First-principles data

With DD-PBE0 on HSE06 geometries, we obtain for silver substituting for aluminum in aluminium nitride (AlN) (charge 0, spin 1, about C1 symmetry, nucleus: N with 3 Al at 1.87 to 1.89 Å and 1 Ag at 2.17 Å, with the most spin) a ¹⁴N isotropic hyperfine coupling constant of 9.79 MHz, a dipolar hyperfine coupling T of ¹⁴N (A∥ = A_iso + 2T) of 11.3 MHz, a ¹⁴N NQCC of 4.13 MHz and an integrated spin magnetization in the atom's Voronoi volume of 0.469 electrons.

Calculations on manganese substituting for gallium neighboring magnesium substituting for gallium in gallium mononitride (GaN) (charge -1, spin 2, about Cs symmetry, nucleus: N with 1 Mn at 1.89 Å, 2 Ga at 1.92 Å and 1 Mg at 2.09 Å, 1.89 Å from the atom with the most spin) with DFT-HSE06 yield a ¹⁴N isotropic hyperfine coupling constant of -1.63 MHz, a dipolar hyperfine coupling T of ¹⁴N (A∥ = A_iso + 2T) of -2.12 MHz, a ¹⁴N NQCC of -1.64 MHz, a η of 0.47, an integrated spin magnetization in the atom's Voronoi volume of -0.077 electrons and an atomic s spin population ρ_s (PAW sphere) of -0.004 electrons.